Simulation summary

At the r2SCAN+rVV10 level, In2Te3 (Imm2) (at 600 K) shows a κph of 0.75 W/(m·K), a lattice thermal conductivity κl in the absence of isotopic disorder of 0.76 W/(m·K), a lattice thermal conductivity at a grain size of 100 nm of 0.66 W/(m·K), a lattice contribution to the thermal diffusivity of 0.66 mm²/s, a constant-volume heat capacity of 1.14 MJ/(m³ K) and a specific-heat-weighted anharmonic phonon linewidth in percent of frequency of 5.2.